Calculated properties

r2SCAN+rVV10 predicts that Cs4As3 (Cmcm) has a splitting between the top valence band and the next same-spin band of 0.00 eV.